First-principles data

compound & space group & system & method & remark & result \\
\hline
(110) Ga$_{4}$Co surface & Im-3m & a half layer of Ga termination above CoGa$_{2}$ & r²SCAN & - & moment within spheres of topmost atoms (Co) 0.29 μB \\
Rb2Pd3Se4 & Fddd & self-trapped hole & r2SCAN+rVV10 & no self-trapped carrier was found & trapping energy 0.00 eV \\